Simulation summary

At the GGA-PBEsol level, the (110) face of monoclinic Li2CaI4 (space group C2/m, #12) (thickness t = 4.3 Å) shows an ionisation energy of 6.35 eV.
According to SOGGA, the (100) face of orthorhombic ScBiO3 (space group Pnma, #62) (thickness t = 5.8 Å) has an ionisation energy of 5.30 eV.
At the DFT-LDA level, the (100) face of tetragonal Cd2HgS2Te (space group I-4m2, #119) (thickness t = 6.5 Å) shows an ionisation energy of 5.48 eV.
According to HSE, the (11-20) surface of CsPbTlCl6 (space group P312) (14.4 Å film) has an ionisation energy of 7.62 eV.
According to HSE, the (001) face of orthorhombic KZrF5 (space group Immm, #71) (thickness t = 9.1 Å) has an ionisation energy of 11.06 eV.
According to rVV10, a freestanding sheet of monoclinic Hf2Sn2PtSe10 (space group Cm, #8) (2-layer) has an ionisation energy of 5.80 eV.
According to GGA-PBEsol, the (11-20) face of hexagonal RbAuTe (space group P63/mmc, #194) (thickness t = 4.7 Å) has an ionisation energy of 3.60 eV.
At the r²SCAN level, the (001) surface of SnGe5 (space group P21/m) (10.1 Å film, hydrogen-capped) shows an ionisation energy of 4.52 eV.
According to HSE, the (11-20) face of trigonal Hf2ZrSiC4 (space group P3m1, #156) (thickness t = 5.2 Å) has an ionisation energy of 3.93 eV.
According to HSE06+D3(BJ), a sheet of In3GaSe4 (space group Cm) (1 layer) (remark: doubtful) has an ionisation energy of 6.37 eV.
At the BEEF-vdW level, the (010) face of orthorhombic CdHgSeTe (space group Pmc21, #26) (thickness t = 7.7 Å) shows an ionisation energy of 5.26 eV.
According to GGA-PBEsol, the (001) face of tetragonal ordered PbSe0.5Te0.5 (space group I41/amd, #141) (thickness t = 9.4 Å) has an ionisation energy of 4.40 eV.
According to DFT-LDA, the (11-20) surface of KZnSb (space group P-6m2) (11.2 Å film) has an ionisation energy of 3.81 eV.
At the HSEsol+SOC level, the (11-20) face of trigonal CsPbTlBr6 (space group P312, #149) (thickness t = 11.3 Å) shows an ionisation energy of 6.99 eV.
At the HSE06+D3 level, a sheet of CaS2C2O6F6 (space group R-3) (1 layer) shows an ionisation energy of 9.36 eV.
At the GGA-PBEsol level, the (010) face of orthorhombic ErSeO3Cl (space group Pnma, #62) (thickness t = 3.5 Å) shows an ionisation energy of 6.63 eV.
At the HSE level, the (010) face of monoclinic In2GaP2Sb (space group Cm, #8) (thickness t = 6.3 Å) shows an ionisation energy of 5.33 eV.
At the N12-SX level, the (100) face of monoclinic InGa2Al3P6 (space group C2, #5) (thickness t = 17.6 Å) shows an ionisation energy of 5.96 eV.
At the SCAN level, the (001) face of tetragonal Li2O (space group P42/mnm, #136) (thickness t = 13.8 Å) shows an ionisation energy of 5.15 eV.
At the r²SCAN level, the (100) face of orthorhombic ordered In0.6Ga0.4P (space group Imm2, #44) (thickness t = 8.0 Å) shows an ionisation energy of 5.50 eV.
According to SG4, the (110) face of orthorhombic Ag2BiSbSe4 (space group Imma, #74) (thickness t = 8.6 Å) has an ionisation energy of 4.31 eV.
According to HISS+SOC, a (010) film of Rb2AgNbS4 (about 14 Å thick, with Te for the outermost S) has an ionisation energy of 5.44 eV.
At the mTASK level, the (100) surface of NaAg4Cl5 (space group I4/mmm) (7.7 Å film) shows an ionisation energy of 5.45 eV.
At the HSE level, the (110) surface of Pb2CdSnTe4 (space group P4mm) (6.3 Å film) shows an ionisation energy of 4.53 eV.
According to optB86b-vdW, the (101) face of tetragonal ordered PbS0.5Se0.5 (space group I41/amd, #141) (thickness t = 10.7 Å) has an ionisation energy of 4.66 eV.
At the HSE06+D3 level, a freestanding sheet of monoclinic WMoSe2Te2 (space group C2/m, #12) (2-layer) shows an ionisation energy of 4.56 eV.
According to mTASK, the (110) face of tetragonal MgZrN2 (space group I41/amd, #141) (thickness t = 11.0 Å) has an ionisation energy of 3.15 eV.
According to rev-vdW-DF2, the (11-20) face of hexagonal Ca2AgAuAs2 (space group P-6m2, #187) (thickness t = 8.8 Å) has an ionisation energy of 4.35 eV.
According to WC, the (11-20) surface of PdZnF6 (space group R-3) (10.0 Å film) has an ionisation energy of 8.36 eV.
According to optB88-vdW, a slab cut parallel to the (11-20) plane of ordered Mg0.25Zn0.75Te (ca. 11 Å thick) has an ionisation energy of 5.50 eV.
At the TASK level, the (100) face of orthorhombic MgZn2S3 (space group Cmc21, #36) (thickness t = 5.8 Å) shows an ionisation energy of 6.89 eV.
At the HISS level, a freestanding sheet of monoclinic ordered HfS1.5Se0.5 (space group P21/m, #11) (1-layer) shows an ionisation energy of 7.00 eV.